DFT results

(10-11) Y4RuIr2 surface (R-3m), film 8.1 angstroms in thickness
functional: HSEsol
remark: doubtful: it includes the strain energy of another functional's geometry
surface energy: 1.50 J/m²

LuCo3 (C2/m), Ir_{Co} defect (site 2 of 3), 1-in-27 replacement
functional: DFT-r2SCAN
remark: doubtful: this method may have relaxed the cell to another structure than the given one
substitution energy: -0.64 eV